Relaxed structures from a DFT study of these cases:
- the reaction Mg* + 2 F* → Mg vacancy + MgF2(g) at a top Mg atom (originally bonded to 5 F) on MgF2(110)
- the reaction Mg* + 2 F* + 2 CH3CN(g) → Mg vacancy + MgF2(CH3CN)2(g) at a top Mg atom (originally bonded to 5 F) on MgF2(110)
- the vacancy left by removing a top Mg atom (originally bonded to 5 F) and 2 F on MgF2(110)
- the etch reaction MgF2(s) + 2 CH3CN(g) → MgF2(CH3CN)2(g) of bulk MgF2 (P42/mnm)
- a top Mg atom (originally bonded to 5 F) carrying 1 CH3CN on MgF2(110)

They can include metastable forms and reference structures, such as a clean host or a free molecule. Learned potentials proposed many of the starting structures, and made any amorphous part.

A molecule (4 C, 2 F, 6 H, 1 Mg and 2 N atoms), relaxed in r2SCAN+rVV10:
15
pbc="F F F"
Mg -1.346 -0.635 -1.069
F -0.854 -2.11 -1.951
F -2.788 0.414 -0.927
N -0.871 -1.102 0.98
C -0.792 -1.48 2.061
C -0.699 -1.959 3.417
H -1.479 -1.502 4.025
H -0.822 -3.042 3.433
H 0.275 -1.706 3.834
N 0.229 0.77 -1.507
C 0.959 1.543 -1.937
C 1.872 2.516 -2.484
H 2.722 2.646 -1.815
H 2.232 2.176 -3.455
H 1.362 3.471 -2.605
